Compound & Symmetry & System & Functional & Remark & Result \\
\hline
monoclinic hafnium(IV) oxide & P2$_1$/c, #14 & carbon on the oxygen site next to tantalum on the hafnium site, charge 0, spin 1/2, on the O site with 4 Hf at a mean 2.20 Å, about C1 symmetry, nucleus: O with 3 Hf at 2.13 to 2.29 Å and 1 Ta at 2.26 Å, 2.62 Å from the atom with the most spin & DD-PBE0 on HSE06 geometries & this charge is never the stable one & Fermi contact hyperfine coupling a$_{iso}$ of ¹⁷O -15.5 MHz; anisotropic part b of the ¹⁷O hyperfine interaction (A∥ = a$_{iso}$ + 2b) -4.70 MHz; ¹⁷O quadrupole coupling constant -1.55 MHz; local spin population from Voronoi analysis 0.029 electrons \\
gallium mononitride & - & cadmium on the gallium site next to iron on the gallium site, charge 0, spin 2, about C1 symmetry, nucleus: Ga with 4 N at 1.93 to 1.99 Å, 3.17 Å from the atom with the most spin & PBEsol on HSE06 geometries & the isotropic part lacks core polarization & gallium-69 contact hyperfine constant 10.4 MHz; ⁶⁹Ga anisotropic hyperfine parameter b (A∥ = a + 2b) 0.77 MHz \\
adsorbed Zr monomer at a type-B step (triangular microfacet) on Ru(0001) & - & - & RPBE & the same calculation in r2SCAN+rVV10 missed its lab check on barriers & hop barrier on the terrace at the top of the step 0.355 eV; migration barrier along the step bottom, by hopping 0.250 eV; descent saddle-point energy for the hop mechanism, relative to the upper-edge adsorption site 0.870 eV; excess energy of the hop-down transition state over the terrace-hop transition state 0.736 eV; step-descent barrier by exchange, from the upper step edge 0.641 eV; Ehrlich–Schwöbel barrier via atomic exchange (saddle-point energy at the step minus that on the terrace) 0.507 eV \\
amorphous indium gallium zinc oxide with an atomic ratio of In:Ga:Zn = 3:2:1 & - & O atom (neighbours Ga at 1.81 Å (which has 4 O), Zn at 2.00 Å (4 O), In at 2.08 Å (5 O); 2.46 Å from the defect) at an O vacancy (charge +2; the missing O was bonded to 1 In, 1 Ga and 1 Zn; nearest metals In at 2.2 Å, Ga at 2.5 Å, Zn at 2.7 Å, Zn at 2.7 Å and In at 3.5 Å) & DFT-r2SCAN & such values missed their lab check; a learned potential made the glass & ¹⁷O C_Q 5.17 MHz; quadrupolar asymmetry 0.29 \\